Calculated properties

1. orthorhombic platinum monogermanide, interstitial H (H<sub>i</sub>): r²SCAN binding energy of an extra hydrogen atom to the host lattice -1.18 eV, effective volume of one added hydrogen atom 8.9 Å^3, M<sub>tot</sub>(host cell + one H atom) − M<sub>tot</sub>(host cell) 0.00 μB
2. Sc<sub>3</sub>MgNi<sub>2</sub>Ag (P4/nmm), interstitial H (H<sub>i</sub>): r²SCAN binding energy of an extra hydrogen atom to the host lattice 1.01 eV, effective volume of one added hydrogen atom -0.5 Å^3, M<sub>tot</sub>(host cell + one H atom) − M<sub>tot</sub>(host cell) 0.00 μB